Compound, Symmetry, System, Functional, Remark, Result
CaCH₂O₃Cl, No. 12, "under biaxial strain of -1.5% in the (001) plane, other dimensions fixed", DFT-PBEsol, doubtful, directionally averaged hole effective mass (harmonic mean) 2.654 m_0
BaSrHg10, P6/mmm, -, PET-OMAD-S (machine-learned potential), -, cell volume per atom 26.6 Å³ per atom